DFT results

v2-sregTM predicts that Co₂RuTa(1 0 0) surface (I4/mmm, #139) (t_film = 5.5 Å) has a WF of 4.7 eV.